DFT results

* Hf4TaNb3N4 [I4mm]: r2SCAN meta-GGA volume 14.1 Å³ per atom
* SrCa3Au2O4Cl2 [Pm]: DFT (PBEsol) volume 19.2 Å³ per atom
* IrBaO4 [C2/c]: r2SCAN meta-GGA volume 16.4 Å³ per atom
* Pd3V2 [Cmcm]: MACE-MPA-0 (machine-learned potential) volume 14.6 Å³ per atom
* MgK2H3F [Immm]: HSE06 hybrid DFT volume 15.7 Å³ per atom
* Pb8HgZnSe8Te2 [Amm2]: r2SCAN meta-GGA volume 29.6 Å³ per atom
* Ga5Sb2AsSe3 [Pmm2]: HSE06 hybrid DFT volume 27.1 Å³ per atom
* NiCo2Nb [R-3m]: SevenNet-l3i5 (machine-learned potential) volume 12.1 Å³ per atom